crystal & space group & system & theory & remark & ε(−/0) − E$_v$ [eV] & d(E$_T$ − E$_V$)/dp, 0/-1 level [meV/GPa] & rate of change with pressure of E$_C$ − E$_T$ for the (0/-1) level [meV/GPa] \\
\hline
monoclinic HfO2 & P21/c & Al on Hf's site next to a vacancy of O, in its lowest form at each charge & DD-r2SCAN & its two charges lie on unlike sites or axes; not checked against measurements & 5.13 & -6 & 13 \\